DFT results

When the reaction Si-O + HCl → Si-Cl + H-O of one molecule with one Si-O bond in porous organosilicate glass (SiCOH) with two methyl groups to three Si (modelled as Si27C18O45H54) (at one 1.63 Å bond picked for a low transition state, with the attacked Si bonded to 3 O and 1 C, and the leaving O to 2 Si at an angle of 144° to the bond) is calculated with r²SCAN on r²SCAN+rVV10 geometries (remark: the same calculation in r2SCAN+rVV10 missed its lab check on reaction energies; the glass is a bond-switching model), the E(product) − E(empty glass) − E(free molecule) is 0.06 eV.
When Sn-doped GaAs (F-43m, 6.25% of Ga sites substituted, 1.4×10²¹ cm⁻³) (periodically doped with neutral impurities, r2SCAN cell parameters from before doping) is calculated with r²SCAN (remark: not checked against measurements), the change in the Fermi level's height above the CBM on including SOC (rigid bands of the undoped host filled with as many electrons) is -0.001 eV.
We ran optB88-vdW//rev-vdW-DF2 on the reaction Ni(iPr-dad)2(g) + 2 SiH3CH3(g) → NiSi2(s) + iPr-dad(g) + 5/3 CH3CHCH2(g) + CH2CCH2(g) + 2 HCN(g) + 6 H2(g) (iPr-dad: 1,4-diisopropyl-1,4-diazabutadiene) (remark: this method missed its lab check, putting depositions too far uphill) and found that its E_elec(products) − E_elec(reactants) is 6.68 eV, its reaction free energy ΔG(T = 200 °C, p_i = 1 bar for each gas) is -0.41 eV, its reaction free energy ΔG(T = 300 °C, p_i = 1 bar for each gas) is -1.66 eV and its reaction free energy ΔG(T = 400 °C, p_i = 1 bar for each gas) is -2.92 eV.
When the reaction [C6H17N2Si]* + Ru(tmm)(CO)3 → [C6H17N2Si]Ru(tmm)(CO)2* + CO (Ru(tmm)(CO)3 = tricarbonyl(trimethylenemethane)ruthenium) at a full inhibitor layer of bis(dimethylamino)dimethylsilane (bound by SiMe2(NMe2)2 → SiC6H17N2* + ½ H2; 2.0 per nm²) on clean molybdenum (110) surface (in-plane cell area 1.54 nm²) is calculated with r²SCAN+rVV10 (remark: not checked against measurements; from a constrained structure, not a true saddle; the true top may be higher), the saddle-point energy relative to the isolated reactants is 1.54 eV and the E_TS − E_IS, with the adsorbed state as initial state (IS) is 2.02 eV.
We ran rev-vdW-DF2//r²SCAN+rVV10 on the reaction O-H* + HfCl4 → O-HfCl3* + HCl at a full inhibitor layer of acetic acid (bound by AcOH + OH* → C2H3O2* + H2O; 4.1 per nm²), less one molecule per cell, on a-TiO₂ slab with 4.1 surface OH per nm² (in-plane cell area 1.46 nm²) (remark: not checked against measurements; one patch of a glass that a learned potential made) and found that its saddle-point energy relative to the isolated reactants is -0.52 eV, its E_TS − E_IS, with the adsorbed state as initial state (IS) is 0.49 eV, its ΔE_TS, inhibited minus uninhibited surface, each at its best site is 0.66 eV, its E(adsorbed products) − E(separated reactants) is -0.68 eV and its ΔE_rxn (separated reactants → separated products) is -0.37 eV.
When an O atom (bonded to 2 In and 2 Zn; 3.95 Å from the defect) at an O vacancy (charge 0; the missing O was bonded to 2 Ga and 1 Zn; nearest metals Ga at 2.1 Å, Ga at 2.4 Å, Zn at 2.6 Å, In at 3.6 Å and In at 3.6 Å) in low-density amorphous InGaZnO₄ (4.75 g/cm³) is calculated with r²SCAN (remark: such values missed their lab check; a learned potential made the glass), the ¹⁷O quadrupole coupling constant (C_Q) is 1.98 MHz and the η_Q is 0.43.
We ran r²SCAN + T-matrix and Boltzmann transport on an As_{O} center in α-aluminium oxide (defect charge +5, off-center As resembling an interstitial next to a vacancy, scattering by free carriers excluded, 1e20 defects per cm³, mean over crystal directions) (remark: this method missed its lab check on dopants that give free carriers; the defect's scattering is probably a little low) and found that its κ_L reduction at 300 K is 45 % and its 1/κ_defective − 1/κ_pristine at 300 K is 21 m K/kW.
When the elementary step CH₂OH* + * → CH₂* + OH* on Ru(0001) is calculated with harmonic transition-state theory on RPBE//rev-vdW-DF2, the log10 k_f(200 °C) in s⁻¹ is 8.4, the log10 k_f(300 °C) in s⁻¹ is 9.3, the log10 k_f(400 °C) in s⁻¹ is 10.0 and the log10 of the reverse rate constant in s⁻¹ at 300 °C, per site at unit coverages is 1.4.
We ran r²SCAN on a Ga atom (neighbours O at 1.85, 1.92, 1.93, 1.95 and 1.97 Å; nearest metal Ga at 2.84 Å; 5.08 Å from the defect) at an O vacancy (charge +1; the missing O was bonded to 4 Ga; nearest metals Ga at 1.8 Å, Ga at 2.2 Å, Ga at 2.2 Å, Ga at 2.3 Å and Ga at 3.4 Å) in Ga₂O₃ in the amorphous phase (remark: not checked against measurements; a learned potential made the glass; this method's Ga and In couplings were 30 to 70% too small in two measured radicals; the isotropic part lacks core polarization; this form is never the stable one in HSE06) and found that its a_iso for ⁶⁹Ga is 65.4 MHz, its principal hyperfine parameter A_ii(⁶⁹Ga), smallest by absolute value is 62.7 MHz, its ⁶⁹Ga HFC tensor principal value of intermediate magnitude is 63.0 MHz and its largest-magnitude principal component of the gallium-69 hyperfine interaction is 70.3 MHz.
When a rutile cell of 8 TiO₂ formula units with 2 Ti replaced with Ga and 1 O atom removed (most stable structure found, P1 symmetry, monodomain (110) film epitaxially constrained to SnO₂, axes referred to ideal rutile with a ≤ b, evaluated at fixed strain and 0 K) is calculated with DFT-LDA (remark: the same calculation in r2SCAN+rVV10 missed its lab check; for one orientation of the dopants; the cell is polar, so this may be a frozen ferroelectric's response; undoped rutile TiO2 comes out much too soft), the average static dielectric constant is 43.8, the total (electronic + ionic) out-of-plane dielectric constant is 32.4, the ε_s along a is 41.9, the static dielectric constant along b is 48.8 and the static ε_r along c is 40.7.
We ran r²SCAN + transition-state theory with a kT/h prefactor on V_O near the orthorhombic Hf₀.₅Zr₀.₅O₂(100)/amorphous SiO₂ interface (0.3 Å into the orthorhombic Hf0.5Zr0.5O2 from interface 1, total charge +1, reaction: H in the O vacancy → the vacancy + H on a nearby anion) (remark: one path at one site in one model; not checked against measurements) and found that its lg(k_f/s⁻¹), ZPE-corrected, at 125 °C is -2.4, its lg(k_f/s⁻¹), ZPE-corrected, at 400 °C is 4.1, its log10 of the reverse-reaction rate per second with zero-point vibrational energy correction, 125 °C is 6.1 and its log10 of the reverse-reaction rate per second with zero-point vibrational energy correction, 400 °C is 9.1.
When BN surface species on a CoSi₂(111) slab with silicon termination is calculated with r²SCAN+rVV10//rev-vdW-DF2 (remark: the same calculation in rev-vdW-DF2 missed its lab check), the ΔE_f (vs. BH₃(g), NH₃(g), H₂(g)) is -0.41 eV.
We ran transition-state theory on rev-vdW-DF2//r²SCAN+rVV10 on the reaction Ru(PhEt)(Et-chd) → Ru(PhEt)* + Et-chd* (Ru(PhEt)(Et-chd) = (1-ethyl-1,4-cyclohexadiene)(ethylbenzene)ruthenium) on bare TiN(100) (1.16 nm² cell, gas at 10 Pa) (remark: this method missed its lab check on sticking probabilities; a lower path may exist; a lower, reacted state exists; crowded by its periodic images; other bonds change too; the saddle may be that of another motion) and found that its Arrhenius activation energy at 250 °C, relative to the adsorbed state is 1.39 eV, its log10 of the rate constant from the adsorbed state in s⁻¹ at 250 °C is -0.4, its log10(k_rev/s⁻¹) at 250 °C is -9.4 and its log10 of the fraction of impinging molecules that react at 250 °C is -9.6.
When the formation of ZnCl and SiH₃Cl from ZnCl₂ and SiH₃ via gas-phase abstraction is calculated with PBE0-D3(BJ)//ωB97X-D3(BJ), the 298 K reaction enthalpy is -28.3 kJ/mol.
When gaseous ScCl2(OMe) (name: dichloro(methoxo)scandium) is calculated with CCSD(T)//ωB97X-D3(BJ) (remark: not checked against measurements), the IE_v is 11.04 eV, the adiabatic ionisation energy is 10.28 eV, the E(neutral) − E(anion) with both at the neutral equilibrium geometry is 0.91 eV, the EA_ad is 1.10 eV and the anion VDE is 1.35 eV.
We ran ωB97M-V/C-PCM//B3LYP-D4 on In-N bond breaking by H₃PO₄(aq) in InN modeled as an In(OH)₂(H₂O)-NHIn(OH)₂(H₂O) cluster (3 additional explicit water molecules, 1 M etchant, alternative to the lowest pathway found, incoming group binds to the metal first) (remark: this method missed its lab check; the metal has fewer neighbors than in many solids, so may react far more easily than its film; the metal may hold too few waters; ωB97M-V's barriers on metals are below measured ones; forms with a further bridge, which can be much lower, were left out) and found that its overall free-energy barrier ΔG‡ (25 °C, largest climb from the reactants or any earlier minimum) is 88.3 kJ/mol.
We ran r²SCAN on r²SCAN+rVV10 geometries on a free-standing (011) slab of polar orthorhombic (Pca21) HfO₂ with 8 cation layers (polar c axis, 37 Å² surface cell with 1 H₂O adsorbed per face and 1 H⁺ moved from the P+ face to the P− face) (remark: not checked against measurements; sensitive to the arrangement of H) and found that its vacuum level offset ΔE_vac (positive polar face minus negative polar face) is 0.35 eV.
We ran transition-state theory on RPBE//r²SCAN+rVV10 on the reaction MoO2Cl2 → MoO2Cl* + Cl* (dissociative adsorption) on pristine Ag(111) surface (in-plane supercell area 1.15 nm²) (remark: r2SCAN+rVV10 missed its lab check on barriers; the saddle may be that of another motion) and found that its log₁₀ of the rate of crossing the barrier from the gas, per free site, in s⁻¹, at p = 1 Torr and T = 300 °C is -6.0 and its log₁₀ of the rate of crossing the barrier from the gas, per free site, in s⁻¹, at p = 1 Torr and T = 400 °C is -4.9.
We ran r²SCAN on an H atom (of a hydroxyl; nearest O at 0.999 and 1.54 Å; its O has Zn at 2.05 Å (which has 4 O), Zn at 2.06 Å (5 O), In at 2.18 Å (6 O)) at interstitial H (charge -1; as a hydroxyl; nearest metals Zn at 2.4 Å, Zn at 2.5 Å, Zn at 2.5 Å, Ga at 2.7 Å and In at 2.8 Å) in amorphous In-Ga-Zn-O (In:Ga:Zn = 5:1:6) (remark: such values missed their lab check, which had only other elements; a learned potential made the glass; it may ionize in a larger cell; metals trap two of the electrons, and in HSE06 such forms are almost never as stable as charge +1; includes a lasting rearrangement of the glass) and found that its ²H quadrupole coupling C_Q (eQV_zz/h) is 0.191 MHz and its η_Q is 0.06.
When the reaction MoCl* + H* → Mo* + HCl* on Si-terminated Mo5Si3(110) is calculated with rev-vdW-DF2 (remark: this method missed its lab check; the saddle is mainly another motion than the bond's breaking), the E_a relative to separately adsorbed reactants is 2.51 eV.
We ran transition-state theory on r²SCAN+rVV10 on the reaction O-H* + Ru(dmpd)2 → O-Ru(dmpd)* + Hdmpd (Ru(dmpd)2 = bis(2,4-dimethylpentadienyl)ruthenium) on β-Si3N4(0001) with 6.0 OH and 6.0 NH per nm² (1.50 nm² cell, gas at 10 Pa) (remark: this method missed its lab check on sticking probabilities; a lower path may exist; the saddle may be that of another motion; the slab has a lower form) and found that its Arrhenius activation energy at 250 °C, relative to the adsorbed state is 1.04 eV, its lg(A/s⁻¹) for the forward reaction of the adsorbed reactant, T = 250 °C is 12.9, its log10 of the rate constant from the adsorbed state in s⁻¹ at 250 °C is 2.9, its log10(k_rev/s⁻¹) at 250 °C is 8.1 and its log10 of the fraction of impinging molecules that react at 250 °C is -7.6.
When wurtzite Zn0.67Mg0.33O with Ga on 12.5% of the cation sites and compensating vacancies on 6.25% of the cation sites (stress-free, one quasi-random Zn23Mg16Ga6O48 cell) is calculated with r²SCAN (remark: not checked against measurements), the lattice parameter a is 3.254 Å and the c lattice parameter is 5.103 Å.
When the gas-phase reaction Al(N(CH3)2)2(MeCp) → AlH(N(CH3)2)2 + cyclo[C(CH2)CHCHCHCH] is calculated with CCSD(T)//PBE0-D3(BJ) (remark: the same calculation in ωB97M-V missed its lab check on main-group barriers; a bond opens before this saddle, over an unknown barrier), the Eyring activation enthalpy at 298 K (single step) is 205.2 kJ/mol.
We ran binary-encounter-Bethe (BEB) theory on Hartree-Fock orbitals with an ωB97M-V threshold on gaseous AuMe2(PMe3) (name: dimethyl(trimethylphosphine)gold) (remark: not checked against measurements; Hartree-Fock's electronic state may differ from DFT's) and found that its peak electron-impact TICS is 24.4 Å² and its electron energy at which the ionization cross section peaks is 72 eV.
When O_i in a-In-Ga-O (In:Ga = 3:1) (site with a peroxide configuration at q = 0, O–Ga = 2.07 Å and O–In = 2.25, 2.61 Å on one O, O–In = 2.05, 2.19 Å on the other) is calculated with DD-PBE0 (remark: a learned potential made the glass; not checked against measurements, and a related check on crystals missed; a single hole may be bound too weakly; one site in one model), the (0/−) charge transition level below the CBM is 0.67 eV, the (−/2−) charge transition level below the CBM is 0.98 eV, the (0/−) charge transition level above the VBM is 2.33 eV and the (−/2−) charge transition level above the VBM is 2.02 eV.
When the reaction PhPO3H2 → C6H6O3P* + H* (by O-H scission, opening one of the surface's Si-O bonds; PhPO3H2 = phenylphosphonic acid) on methylated a-SiO₂ slab modeling SiOCH, bearing 2.8 Si-CH₃ groups and 1.4 OH groups per nm² (in-plane cell area 1.45 nm²) is calculated with r²SCAN+rVV10 (remark: one patch of a glass that a learned potential made; the slab may have a lower form), the atoms-in-molecules (AIM) charge of the reacting Si atom at the transition state is 3.21 e and the atoms-in-molecules (AIM) charge of the reacting H atom at the transition state is 0.65 e.
We ran rev-vdW-DF2 on the reaction AlH2(Cp)* → AlH(Cp)* + H* on Al-terminated γ-TiAl(110) (remark: this method missed its lab check; a bond is so stretched that an adsorbate may be little more than its pieces; the saddle has no imaginary mode on a rigid slab; the path may not begin at the reactant's pose) and found that its transition-state energy relative to the adsorbed reactant is 0.23 eV.
When CuInPt₂ (P4/mmm, #123) is calculated with r²SCAN (VASP) (remark: not checked against measurements), the Sharvin conductance per unit area through the (001) plane is 0.549 ×10¹⁵ S/m², the Sharvin conductance per unit area through the (100) plane is 0.419 ×10¹⁵ S/m², the Sharvin conductance per unit area through the (110) plane is 0.413 ×10¹⁵ S/m², the Sharvin conductance per unit area through the (101) plane is 0.489 ×10¹⁵ S/m², the Sharvin conductance per unit area through the (111) plane is 0.455 ×10¹⁵ S/m² and the average Sharvin conductance per unit area over all plane orientations is 0.473 ×10¹⁵ S/m².
When a Zn atom (neighbours O at 1.95, 1.99 and 2.01 Å; H at 1.63 Å; nearest metal Zn at 2.81 Å; 1.63 Å from the defect) at an O vacancy holding one H (charge -1; as H on metal; the missing O was bonded to 4 Zn; nearest metals Zn at 1.8 Å, Zn at 1.9 Å, Zn at 2.2 Å, Zn at 2.8 Å and Zn at 3.4 Å) in amorphous indium-zinc oxide (1:5 In:Zn) is calculated with LAK on r²SCAN geometries (remark: such values missed their lab check; a learned potential made the glass; it may ionize in a larger cell; metals trap two of the electrons, and in HSE06 such forms are almost never as stable as charge +1), the ⁶⁷Zn quadrupolar coupling constant C_Q is -14.4 MHz and the η_Q is 0.45.
We ran r²SCAN+rVV10//rev-vdW-DF2 on the reaction Ni(EtCp)2* + O* → Ni(cyclo[C(CHCH3)CHCHCHCH])(EtCp)* + OH* on Ni(111) (remark: this method puts whole depositions too far uphill; its magnetic state may differ from rev-vdW-DF2's) and found that its reaction energy at infinite separation of the adsorbed species is -1.81 eV.
When an adatom of Sb on free-standing monolayer 2H-MoTe2 is calculated with HSE (remark: such sites, shapes and spins missed their lab check), the net Bader charge of Sb in the 0 charge state is -0.02 e, the spin magnetic moment per supercell, charge state -1 is 0.0 Bohr magnetons, the nearest-neighbor Sb–Te distance in charge state -1 is 2.62 Å, the height of antimony above the surface atomic plane of the 2D layer (charge state -1) is 2.54 Å and the net Bader charge of Sb in the -1 charge state is -0.24 e.
We ran HSE06 on r²SCAN geometries on an In atom (bonded to 5 O; 3.79 Å from the defect) at an O vacancy holding one H (charge +1; as H on metal; the missing O was bonded to 1 In and 3 Zn; nearest metals Zn at 2.0 Å, In at 2.1 Å, Zn at 2.4 Å, Zn at 2.5 Å and Zn at 3.4 Å) in amorphous In-Ga-Zn-O (In:Ga:Zn = 3:1:2) (remark: such values missed their lab check, which had only other elements; a learned potential made the glass) and found that its ¹¹⁵In quadrupolar coupling constant C_Q is 175 MHz.